Computed values

With r2SCAN, we obtain for B32 lithium aluminide (remark: without LO-TO splitting) a highest Γ-point phonon frequency of 368 cm⁻¹.